compound, method, result
"P4₂/mnm SnO₂(100) with a Pnma BaCl₂(001) overlayer, fit 2", r²SCAN+rVV10 with HSE06 band edges, valence band discontinuity ΔEv (positive if higher in BaCl₂) 0.558 eV; conduction band discontinuity ΔEc (positive if higher in BaCl₂) 3.96 eV
I-42d MgGeP₂(001) with a Pmc2₁ ScAlN₂(010) [wurtzite (10-10)] overlayer, r²SCAN+rVV10 with HSE06 band edges, valence band discontinuity ΔEv (positive if higher in ScAlN₂) -1.76 eV; conduction band discontinuity ΔEc (positive if higher in ScAlN₂) 0.365 eV